Calculated properties

Crystal  Space group  System  Method  Remark  Result
BGe3Nb5  P63/mcm  -  r2SCAN meta-GGA  -  bulk modulus B0 199 GPa
Al2Ge3Ni6Zn3  Ia-3  -  HSE06 hybrid DFT  -  calculated bandgap energy 0.00 eV
Al12TaTb4  Im-3m  -  r2SCAN meta-GGA  -  cell volume per atom 19.6 Å3/atom
MgZnSnGeN4  Pc  -  r2SCAN meta-GGA  -  cell volume per atom 12.6 Å3/atom
AgLiNa2O7P2  C2221  -  r2SCAN+rVV10  -  density ρ 3.65 g cm⁻³; signed distance to the hull of all other phases (positive above) 12 meV atom⁻¹; E_coh per atom 4.84 eV per atom
Mo6NbS8  P-1  -  r2SCAN meta-GGA  -  bulk modulus B0 66 GPa
Cs2MgTe2  P42/mcm  (100) slab  HSE06, as a correction to r2SCAN+rVV10  -  HSE06 ionisation potential (IP) for the lowest-energy facet 3.88 eV; depth of the HSE06 conduction band minimum below the vacuum level 0.89 eV
Bi4Ca10O3  I4/mmm  -  r2SCAN+rVV10  -  bulk modulus B0 49 GPa
PdSbY  P63mc  (20-23) slab  r2SCAN+rVV10  -  E_surf 1.36 J m⁻²
GeW2  P4/mmm  -  r2SCAN meta-GGA  with spin-orbit coupling  signed distance to the hull of all other phases (positive above) 97 meV atom⁻¹
Cu2GeHgS2Se2  C2  -  HSE06 hybrid DFT  -  calculated bandgap energy 0.75 eV
Ni2ScY2  R-3  -  r2SCAN meta-GGA  -  density ρ 5.37 g cm⁻³; signed distance to the hull of all other phases (positive above) 24 meV atom⁻¹; E_coh per atom 4.63 eV per atom; DOS at EF 0.96 per eV per atom
Ga10Ge9N26Zn6  P3  -  HSE06 hybrid DFT  -  calculated min. direct gap 3.14 eV
Ag3CuAl4Si4S16  P-4  -  HSE06 hybrid DFT  -  calculated fundamental gap including spin–orbit effects 3.87 eV; density ρ 3.05 g cm⁻³; signed distance to the hull of all other phases (positive above) 26 meV atom⁻¹
F6Na3Tl  P21/c  -  HSE06 hybrid DFT  -  calculated min. direct gap 5.60 eV
La2NS  R-3m  -  DFT (PBEsol)  -  shear modulus G 53 GPa; Young's modulus 136 GPa
KMnO2  Cmcm  -  r2SCAN+U  -  calculated min. direct gap 3.05 eV
AuCoO2  P63/mmc  -  r2SCAN+U  -  net spin moment 0.00 Bohr magnetons per atom
AgCu2Se4Ta  P-42m  -  DD-r2SCANH with spin-orbit coupling  -  Eg^dir − Eg (DD-r2SCANH) 0.27 eV
Ag12Au21PdPt2  P-1  -  r2SCAN meta-GGA  -  formation energy from the elements -0.07 eV per atom
YDS (Y2Si2O7)  P-1  -  r2SCAN+rVV10  -  formation energy from the elements -3.55 eV per atom
CdZn4Se5  I-4  -  r2SCAN+rVV10  -  shear modulus G 26 GPa; Young's modulus 68 GPa
As3Ga3HgSe2Zn  Cm  -  r2SCAN+rVV10  -  cell volume per atom 23.6 Å3/atom
Ca15HfO48Sn16  R3  -  B3LYP  -  net spin moment 0.00 Bohr magnetons per atom